Calculated properties

Within EAM (force field), Fe2PtPdNi4 (space group Pmm2, #25) is found to have a Voigt–Reuss–Hill shear modulus of 53.91 GPa, a Young's modulus (Voigt–Reuss–Hill average) of 146.1 GPa, a VRH Poisson's ratio of 0.355, a polycrystalline P-wave velocity of 4.608 km s⁻¹, a vt (polycrystal) of 2.184 km s⁻¹ and a θD from elastic constants of 320.4 K.
Within GGA-PBEsol, ordered CdAlSi0.5Ge0.5O4F (space group C2, #5) is found to have a lowest zone-center optical phonon frequency (negative if imaginary) of 27.21 cm⁻¹, an average high-frequency dielectric constant of 3.500 and a n_avg (long-wavelength limit, mean over directions) of 1.871.
Within r²SCAN, SrNiCuSi (space group P63mc, #186) (+0.8% uniaxial strain along [11-20]) is found to have a mean transverse strain ε_trans of -0.213 %.
SnGe3Pb6 (space group I-4m2) (+3% biaxial strain in the (001) plane) was studied in GGA-PBEsol, where its average DOS within approximately ±0.2 eV of the Fermi level equals 0.257 states/eV per atom, its strain-induced change in total energy equals 7.303 meV atom⁻¹ and its mean in-plane stress (negative in compression) equals 1.058 GPa.
Nb2AlN (space group P63/mmc, #194) was studied in PET-OMat-S (machine-learned potential), where its formation enthalpy equals -0.70 eV per atom.
CrRhF6 (space group P-31c, #163) was studied in MACE-MPA-0 (machine-learned potential), where its single-crystal elastic constant C44 equals 60.54 GPa, its VRH Poisson's ratio equals 0.201, its polycrystalline P-wave velocity equals 5.028 km s⁻¹, its vt (polycrystal) equals 3.076 km s⁻¹ and its θD from elastic constants equals 437.8 K.
NbC2 (space group P6/mmm, #191) was studied in GW (G0W0 from PBE), where its theoretical bandgap equals 0.00 eV.
C8H18P2O4 (space group C2/m, #12) was studied in HISS, where its theoretical bandgap equals 6.01 eV.
MgV2Se4 (space group C2/m, #12) was studied in PET-OMat-S (machine-learned potential) (remark: without LO-TO splitting), where its highest-frequency Γ mode without LO–TO splitting equals 333 cm⁻¹.
Within DFT-LDA, SrCaW2O8 (space group I-4) (remark: doubtful: it includes the strain energy of another functional's geometry) is found to have a formation enthalpy of -2.93 eV per atom.
InGa6N7 (space group R3m) was studied in vdW-DF-C09 (remark: doubtful: it includes the strain energy of another functional's geometry), where its formation enthalpy equals -0.65 eV per atom.
Within PET-OMat-S+D3(BJ) (machine-learned potential), Hf3Br2Cl4 (space group P3m1, #156) (-0.75% biaxial strain in the (0001) plane) is found to have an atomic volume of 21.9 Å^3/atom.